First-principles data

| Compound | Symmetry | System | Functional | Remark | Result |
|---|---|---|---|---|---|
| In3Al4P7 | R3m | [1-100] axis strained uniaxially by +3.6% | DFT (PBEsol) | - | lattice constant a 4.086 Å; lattice constant c 67.97 Å; density 3.476 g/cm³; mean distance to the nearest neighbour 2.404 Å; shortest distance from In to its first shell of neighbours 2.505 Å; longest distance from In to its first shell of neighbours 2.549 Å |
| Sn3PtS6Se2 | P3m1 | ε = +2.4% along [11-20], all other strain components zero | PET-OMat-S+D3(BJ) (machine-learned potential) | without LO-TO splitting | highest zone-center phonon frequency 338 cm⁻¹ |